Calculated properties

Formula  Symmetry  Case  Functional  Ionization potential [eV]
Ag2InAlSe4(102) slab  I-4  top layer Se, then Ag2InAlSe2, from the bulk band edges  r²SCAN+rVV10  5.87